Formula  Symmetry  Case  Method  Remark  Result
LaTaN2O  Fmmm  -  r²SCAN  -  CBM effective mass 0.38 m_0
ZnNi2Mn  Fm-3m  (110) surface, t_film = 4.0 Å  HSE06  doubtful  E_vac − EF 4.00 eV
Pt6MnMg5  Immm  (001) surface, t_film = 12.4 Å  r²SCAN  doubtful  electronic density of states near the Fermi level (within about 0.2 eV) 0.309 states/eV per atom; near-EF spin polarization 7.11 %
xilingolite (Bi2Pb3S6)  -  Sn replacing Bi (site 2 of 2), with 12.5% tin  r²SCAN  -  calculated widest band gap in the vicinity of the Fermi level 0.415 eV; calculated occupied-unoccupied gap 0.000 eV
WTi2P2  P4/mbm  -  PBEsol  -  electronic density of states near the Fermi level (within about 0.4 eV) 0.587 states/eV per atom; GH 111.7 GPa; Young's modulus E in the Hill approximation 282.3 GPa; C11 348.2 GPa; C12 117.4 GPa; C13 144.3 GPa
GaCu3Cd2  P63/mmc  -  SevenNet-l3i5 (machine-learned potential)  -  volume per atom 15.4 Å3/atom
CaTi2N3  Immm  -  PBEsol  without LO-TO splitting  highest-frequency Γ mode without LO–TO splitting 685 cm-1
Sn2GeSi3N8  Cc  -  MACE-MPA-0 (machine-learned potential)  -  bulk modulus 155 GPa
MoNbSi2C4  P3m1  In replacing Mo, 1/4 substitution  LDA  doubtful: the average over energy may be far from the value at the Fermi level itself, and can even change the other way  electronic density of states near the Fermi level (within about 0.4 eV) 0.433 states/eV per atom
TiSTe  P2/m  -  rVV10  -  electronic density of states near the Fermi level (within about 0.4 eV) 0.458 states/eV per atom
PdLiH  P4/mmm  -  WC  doubtful: it includes the strain energy of another functional's geometry  E_f -0.43 eV atom⁻¹
ZnCd3Mg2S6  P3m1  -  HSE06  -  calculated widest band gap in the vicinity of the Fermi level 2.731 eV; calculated occupied-unoccupied gap 2.731 eV
CrMo2NbN4  P3m1  -  r²SCAN  -  electronic density of states near the Fermi level (within about 0.4 eV) 0.500 states/eV per atom
Ti3Zr3SiAs2  P-62m  (10-10) surface, t_film = 6.0 Å  r2SCAN+SOC  -  electronic density of states near the Fermi level (within about 0.2 eV) 1.126 states/eV per atom
Mo2Zr3HfSi4  Amm2  -  PBEsol  -  calculated band gap 0.00 eV
InRh4Hf3  R-3m  neutral Rh vacancy (8-fold site), 32-atom supercell  r2SCAN+SOC  -  electronic density of states near the Fermi level (within about 0.4 eV) 0.590 states/eV per atom
Pt4RuLa7  Cm  Co replacing Pt (site 4 of 4), 1/12 substitution  r²SCAN  -  a-axis lattice constant 13.82 Å; length of lattice vector b 4.147 Å; c lattice constant 12.54 Å; mean distance between the dopant and its 6 nearest neighbours 2.853 Å; ΔV_atom/V_atom -1.307 %
kesterite ZnCu2GeTe4  -  -  PBEsol  -  589 nm reflectivity 35.82 %; refractive index at 589 nm 3.651; k (589 nm) 1.060; refractive index at 193 nm 1.357; k (193 nm) 2.256
Sn2Sc6O  Fm-3m  (111) surface, t_film = 5.1 Å  MACE-MPA-0 (machine-learned potential)  -  surface formation energy 1.04 J m⁻²
Zr4C3P  P63/mmc  Ta replacing Zr (6-fold site), 1/24 substitution  HSEsol  -  electronic density of states near the Fermi level (within about 0.4 eV) 0.166 states/eV per atom
Y2CuS2Te2O14  P-1  -  PBEsol  doubtful  CBM effective mass 3.89 m_0
Al6GaP2As5  R3m  -  mBEEF  -  calculated widest band gap in the vicinity of the Fermi level 1.860 eV; calculated occupied-unoccupied gap 1.860 eV
CuAu5  P4/mmm  (110) surface, t_film = 6.1 Å  AM05  doubtful  electronic density of states near the Fermi level (within about 0.2 eV) 0.340 states/eV per atom
AlCo2Zr2  P4/mbm  neutral antisite Al on the Zr sublattice, 30-atom supercell  PBEsol  -  electronic density of states near the Fermi level (within about 0.4 eV) 0.964 states/eV per atom